Computed values

compound & functional & remark & dissociation energy at 0 K [eV] \\
\hline
H⁻ + RuO dissociation channel of isolated Ru(O)H⁻ & ωB97M-V//ωB97X-D3(BJ) & not checked against measurements; a ground state's spin is unsure & 3.40 \\